{"compound": "YAgCuSn", "space_group": "F-43m", "system": "on the lattice of YAgCuPb", "method": "optPBE-vdW", "density of states within about 0.2 eV of the Fermi energy [states/eV per atom]": 0.367}
{"compound": "CrV₂N", "space_group": "P6₃/mmc", "method": "HSE06", "remark": "doubtful: a missing or small moment may come from starting with too little spin, or none", "density of states within about 0.2 eV of the Fermi energy [states/eV per atom]": 0.666}
{"compound": "Mn₄C₂PSe", "space_group": "P6̄m2", "method": "HSE06", "density of states within about 0.2 eV of the Fermi energy [states/eV per atom]": 0.252, "spin polarization around the Fermi energy [%]": 69.49, "maximum site-projected spin moment [μ_B]": 4.039}
{"compound": "GaIn₄As₃P₂", "space_group": "Imm2", "method": "PBEsol", "density of states within about 0.2 eV of the Fermi energy [states/eV per atom]": 0.540}
{"compound": "In₄NPAs₂", "space_group": "P3m1", "method": "LDA", "density of states within about 0.2 eV of the Fermi energy [states/eV per atom]": 0.099}
{"compound": "Sn₄Cu₂La₃", "space_group": "C2/m", "method": "HSE06", "density of states within about 0.2 eV of the Fermi energy [states/eV per atom]": 0.314}
{"compound": "Nb2V3Mo", "space_group": "R-3m", "system": "-1% biaxial strain in the (0001) plane", "method": "HSE06", "remark": "doubtful: the average over energy may be far from the value at the Fermi level itself, and can even change the other way", "density of states within about 0.2 eV of the Fermi energy [states/eV per atom]": 0.350}
{"compound": "CuV", "space_group": "Pm3̄m", "method": "r²SCAN", "density of states within about 0.2 eV of the Fermi energy [states/eV per atom]": 0.780, "average vF [10⁵ m/s]": 2.137}
{"compound": "Ni₄Pt₄CoFe", "space_group": "P4mm", "method": "optB88-vdW", "density of states within about 0.2 eV of the Fermi energy [states/eV per atom]": 1.304, "spin polarization around the Fermi energy [%]": -51.54, "maximum site-projected spin moment [μ_B]": 2.755}
{"compound": "Zr₃Se₂Te₄", "space_group": "P3̄m1", "system": "(0001) in-plane biaxial strain of -0.75%", "method": "rVV10", "density of states within about 0.2 eV of the Fermi energy [states/eV per atom]": 0.314, "strain energy Es [meV atom⁻¹]": 0.858, "average in-plane stress (tensile positive) [GPa]": -0.593}
{"compound": "Sn₂AuSrGe", "space_group": "I4mm", "method": "BEEF-vdW", "density of states within about 0.2 eV of the Fermi energy [states/eV per atom]": 0.358}
{"compound": "AlCoFe", "space_group": "P3m1", "method": "TASK", "density of states within about 0.2 eV of the Fermi energy [states/eV per atom]": 0.718, "spin polarization around the Fermi energy [%]": -54.57, "maximum site-projected spin moment [μ_B]": 2.813}
{"compound": "NiCoFe₂", "space_group": "P4/mmm", "method": "LDA (VWN)", "density of states within about 0.2 eV of the Fermi energy [states/eV per atom]": 1.218, "average vF [10⁵ m/s]": 2.302, "spin polarization around the Fermi energy [%]": -74.19, "maximum site-projected spin moment [μ_B]": 2.610}
{"compound": "Ru₂ScBP", "space_group": "Cmcm", "system": "lattice fixed to that of YRu₂BP", "method": "HISS", "density of states within about 0.2 eV of the Fermi energy [states/eV per atom]": 0.346}
{"compound": "germanium carbide (GeC)", "space_group": "P4̄m2", "system": "lattice fixed to that of SiC", "method": "SCAN+rVV10", "density of states within about 0.2 eV of the Fermi energy [states/eV per atom]": 0.283}
{"compound": "Co3Ni4", "space_group": "C2/m", "method": "mBEEF", "density of states within about 0.2 eV of the Fermi energy [states/eV per atom]": 0.747, "spin polarization around the Fermi energy [%]": -61.73, "maximum site-projected spin moment [μ_B]": 1.965}
{"compound": "Ba2SrAlO", "space_group": "P4/mmm", "system": "on the lattice of Ba2SrInO", "method": "BLYP", "density of states within about 0.2 eV of the Fermi energy [states/eV per atom]": 0.769}
{"compound": "HoFe3Cu2", "space_group": "P6/mmm", "method": "r²SCAN", "density of states within about 0.2 eV of the Fermi energy [states/eV per atom]": 1.031, "spin polarization around the Fermi energy [%]": -61.75, "maximum site-projected spin moment [μ_B]": 3.749}
{"compound": "Y₂AsTe", "space_group": "R3̄m", "method": "r2SCAN+SOC", "remark": "doubtful", "density of states within about 0.2 eV of the Fermi energy [states/eV per atom]": 0.373, "average vF [10⁵ m/s]": 6.128}
{"compound": "Zr₂HfC₂", "space_group": "P3m1", "method": "HSE06", "density of states within about 0.2 eV of the Fermi energy [states/eV per atom]": 0.173}
{"compound": "orthorhombic SnTi₃", "system": "(001) plane strained biaxially by -4.5%, remaining dimensions unchanged", "method": "LDA", "density of states within about 0.2 eV of the Fermi energy [states/eV per atom]": 0.899}
{"compound": "ZrAg3", "space_group": "Pm-3m", "method": "r2SCAN+rVV10", "density of states within about 0.2 eV of the Fermi energy [states/eV per atom]": 1.327, "average vF [10⁵ m/s]": 2.790}
{"compound": "NiCoRu₄Ta₂", "space_group": "P4/mmm", "system": "-3% [001] uniaxial strain", "method": "r²SCAN", "density of states within about 0.2 eV of the Fermi energy [states/eV per atom]": 0.979, "uniaxial normal stress (compression negative) [GPa]": -4.613}
{"compound": "Tl₂Ca₆O", "space_group": "Fm3̄m", "method": "HISS", "density of states within about 0.2 eV of the Fermi energy [states/eV per atom]": 0.860, "c11 [GPa]": 7.69, "c12 [GPa]": 48.89, "c44 [GPa]": 36.85}
{"compound": "AgIn6Bi", "space_group": "P4/mmm", "method": "MS0", "density of states within about 0.2 eV of the Fermi energy [states/eV per atom]": 0.408}
{"compound": "CuY₃O", "space_group": "P4/mbm", "method": "PBEsol", "density of states within about 0.2 eV of the Fermi energy [states/eV per atom]": 0.769, "polycrystalline shear modulus in the Voigt-Reuss-Hill approximation [GPa]": 47.73, "VRH Young's modulus [GPa]": 121.3, "c11 [GPa]": 154.5, "c12 [GPa]": 56.83, "c13 [GPa]": 53.26}
{"compound": "Sn₄Au", "space_group": "I4₁/a", "method": "r²SCAN", "density of states within about 0.2 eV of the Fermi energy [states/eV per atom]": 0.478}
{"compound": "TiTaSi₃C₅", "space_group": "Cm", "system": "+2% [001] uniaxial strain", "method": "SG4", "density of states within about 0.2 eV of the Fermi energy [states/eV per atom]": 0.175}
{"compound": "WSrF₆", "space_group": "Fm3̄m", "system": "initial space group I4/m", "method": "BEEF-vdW", "remark": "doubtful: the average over energy may be far from the value at the Fermi level itself, and can even change the other way", "density of states within about 0.2 eV of the Fermi energy [states/eV per atom]": 1.984}
{"compound": "UZn2Ge2", "space_group": "I4/mmm", "method": "PBEsol", "density of states within about 0.2 eV of the Fermi energy [states/eV per atom]": 1.178, "spin polarization around the Fermi energy [%]": 67.40, "maximum site-projected spin moment [μ_B]": 1.984}
{"compound": "AlTa₂", "space_group": "I4/mmm", "method": "LDA", "density of states within about 0.2 eV of the Fermi energy [states/eV per atom]": 0.984, "average vF [10⁵ m/s]": 2.970}
{"compound": "TaGeSb", "space_group": "P4/nmm", "method": "r²SCAN", "density of states within about 0.2 eV of the Fermi energy [states/eV per atom]": 0.272}